Simulation summary

Within PBEsol on HSE06 geometries, a vacancy of Al next to a vacancy of N in wurtzite AlN (P63mc) (charge +1, spin 1/2, about C1 symmetry, nucleus: Al with 4 N at 1.88 to 1.90 Å, 4.62 Å from the atom with the most spin) (remark: the isotropic part lacks core polarization) is found to have an isotropic ²⁷Al hyperfine coupling a of 5.53 MHz and an axial ²⁷Al hyperfine coupling b (A∥ = a + 2b) of 1.10 MHz.
Si on Al's site in α-Al2O3 (R-3c) (charge 0, spin 1/2, about C3 symmetry, nucleus: Al with 6 O at 1.80 to 1.98 Å, 3.7 Å from the atom with the most spin, mean of 3 alike) was studied in DFT-HSE06 (remark: this charge is never the stable one; the isotropic part lacks core polarization), where its isotropic ²⁷Al hyperfine coupling a equals 11.7 MHz and its axial ²⁷Al hyperfine coupling b (A∥ = a + 2b) equals 0.88 MHz.